Compound  Symmetry  Functional  Compression modulus [GPa]
ordered Sn₀.₂₅Si₀.₇₅O₂  C2  SevenNet-0 (machine-learned potential)  12